Simulation summary

compound; space group; method; result
ZrNiCuAl; P-3m1; HSE12s+SOC; calculated E_gap 0.00 eV
La6SbPSe4; C2/m, #12; PET-OMat-S (machine-learned potential); formation energy per atom -1.82 eV per atom